DFT results

## defect chalcopyrite ZnGa2S4 (space group I-4), +1% biaxial strain in the (001) plane
r2SCAN meta-GGA results
average volume per atom: 21.1 Å³ per atom